Calculated properties

## monoclinic Cd1 K2 O4 Pb1 [P2/m, No. 10]
hybrid DFT (HSE06) results
calculated band gap E_g: 2.14 eV

## orthorhombic As1 Pd4 Sb1 [Cmc2_1, No. 36]
hybrid DFT (HSE06) results
calculated band gap E_g: 0.00 eV

## CsNaNp2Cl8 [C2/m]
hybrid DFT (HSE06) results
calculated band gap E_g: 3.57 eV

## cubic K2SnBr6
hybrid DFT (HSE06) results
calculated band gap E_g: 2.16 eV

## MnInVF6 [C2]
hybrid DFT (HSE06) results
calculated band gap E_g: 3.09 eV

## monoclinic C7H7N5S [C2/c, No. 15]
hybrid DFT (HSE06) results
calculated band gap E_g: 3.20 eV

## rhombohedral Al1 Ru4 Zr3 [R-3m, No. 166]
DFT (r2SCAN) results
calculated band gap E_g: 0.00 eV

## orthorhombic Ag2 Al1 Ga1 Sr1 [Imm2, No. 44]
DFT (r2SCAN) results
calculated band gap E_g: 0.00 eV

## Fe2Ir6Zn [P42/mnm]
hybrid DFT (HSE06) results
calculated band gap E_g: 0.00 eV

## monoclinic Bi1 Br8 K1 Sn2 [P2/m, No. 10]
hybrid DFT (HSE06) results
calculated band gap E_g: 2.26 eV

## trigonal Al1 F6 Ga1 Mg1 [P312, No. 149]
DFT (r2SCAN) results
calculated band gap E_g: 5.06 eV

## triclinic Mn2 Nb1 Ni3 O24 P6 [P1, No. 1]
r2SCAN+U results
calculated band gap E_g: 0.11 eV

## Tl2Ag3(PO4)3 [C2/c]
hybrid DFT (HSE06) results
calculated band gap E_g: 2.08 eV

## orthorhombic Hf1 N4 Zr2 [Cmcm, No. 63]
hybrid DFT (HSE06) results
calculated band gap E_g: 0.72 eV

## monoclinic O6 Sn1 Sr2 Ti1 [C2/m, No. 12]
GW (G0W0 from r2SCAN) results
calculated band gap E_g: 5.25 eV

## tetragonal Mg8 Ni4 Y1 [I4/mmm, No. 139]
DFT (r2SCAN) results
calculated band gap E_g: 0.00 eV

## Zr6Sn2Si [P-62m]
DFT (r2SCAN) results
calculated band gap E_g: 0.00 eV

## tetragonal As4 Ba4 Hf1 [P4_2/nmc, No. 137]
hybrid DFT (HSE06) results
calculated band gap E_g: 1.38 eV

## monoclinic Co1 Mn1 P6 [C2/m, No. 12]
hybrid DFT (HSE06) results
calculated band gap E_g: 0.00 eV

## rhombohedral Cd3 Na4 O8 Pa1 [R-3m, No. 166]
hybrid DFT (HSE06) results
calculated band gap E_g: 0.00 eV

## AuInSe2 [P-421m]
hybrid DFT (HSE06) results
calculated band gap E_g: 2.40 eV

## Sr2LuReO6 [P21/c]
hybrid DFT (HSE06) results
calculated band gap E_g: 1.41 eV

## CaFeN3 [Pmma]
hybrid DFT (HSE06) results
calculated band gap E_g: 0.00 eV

## SnBi2 [C2/m]
r2SCAN+rVV10 results
calculated band gap E_g: 0.00 eV

## orthorhombic Na1 Rb3 Se2 [Ibam, No. 72]
hybrid DFT (HSE06) results
calculated band gap E_g: 2.74 eV

## TmLuS2Br2 [Pmm2]
hybrid DFT (HSE06) results
remark: 4f levels left out
calculated band gap E_g: 3.80 eV

## orthorhombic Cr2 N1 [Pbcn, No. 60]
hybrid DFT (HSE06) results
calculated band gap E_g: 0.53 eV
experiment: Cr2 N1 (P-31m): band gap 0 eV (metallic, no gap)

## rhombohedral Ru3 Sb2 Zr2 [R3m, No. 160]
hybrid DFT (HSE06) results
calculated band gap E_g: 1.20 eV

## monoclinic Na2 O4 Pu1 Y1 [P2/m, No. 10]
hybrid DFT (HSE06) results
calculated band gap E_g: 2.69 eV

## Na2TlHgCl6 [R3]
hybrid DFT (HSE06) results
calculated band gap E_g: 0.27 eV

## Pb2SiO4 [P-1]
hybrid DFT (HSE06) results
calculated band gap E_g: 3.63 eV

## monoclinic Cl6 Hg1 Ir1 [C2, No. 5]
hybrid DFT (HSE06) results
calculated band gap E_g: 0.47 eV